{"formula": "hexagonal Tc3ReSc2(0001) surface", "sg": "P63/mmc, No. 194", "xc": "r2SCAN", "surface energy γ [J/m^2]": 2.53}
{"formula": "orthorhombic Hf3N4(130) surface", "sg": "Cmcm, No. 63", "xc": "r2SCAN", "surface energy γ [J/m^2]": 1.80}
{"formula": "monoclinic Ti3Al2MgO10(101) surface", "sg": "Cm, No. 8", "xc": "r2SCAN", "surface energy γ [J/m^2]": 1.04}
{"formula": "Cu3Al", "sg": "Pmmn", "case": "(001) surface", "xc": "r2SCAN", "surface energy γ [J/m^2]": 1.45}
{"formula": "tetragonal LiZnGeTaN4(110) surface", "sg": "I-4, No. 82", "xc": "r2SCAN", "surface energy γ [J/m^2]": 1.58}
{"formula": "cubic Fr2Mg2S3O12(100) surface", "sg": "P213, No. 198", "xc": "r2SCAN", "surface energy γ [J/m^2]": 0.52}
{"formula": "rhombohedral ScKS2(10-17) surface", "sg": "R-3m, No. 166", "xc": "r²SCAN+rVV10", "surface energy γ [J/m^2]": 0.60}
{"formula": "cubic Co8La3(310) surface", "sg": "Im-3m, No. 229", "xc": "r2SCAN", "surface energy γ [J/m^2]": 1.10}
{"formula": "rhombohedral Sn3Co4Ge3Te6(31-42) surface", "sg": "R-3, No. 148", "case": "spin polarization neglected", "xc": "r2SCAN", "surface energy γ [J/m^2]": 0.84}
{"formula": "orthorhombic MoTi2C3(130) surface", "sg": "Immm, No. 71", "xc": "r2SCAN", "surface energy γ [J/m^2]": 1.53}
{"formula": "AcHgIn", "sg": "P63mc", "case": "(0001) surface", "xc": "r²SCAN+rVV10", "surface energy γ [J/m^2]": 1.12}
{"formula": "ScTiPd6", "sg": "Fm-3m", "case": "(111) surface", "xc": "r2SCAN", "surface energy γ [J/m^2]": 1.80}